Within PBEsol on HSE06 geometries, Si replacing Zr paired with an O-site vacancy in monoclinic zirconia (charge -1, spin 1/2, on the O site with 3 Zr at a mean 2.09 Å, about C1 symmetry, nucleus: Zr with 6 O at 2.03 to 2.20 Å, 3.45 Å from the atom with the most spin) (remark: the isotropic part is numerically unsure by about 3 MHz; the isotropic part lacks core polarization) is found to have an isotropic component of the ⁹¹Zr hyperfine tensor of -12.5 MHz.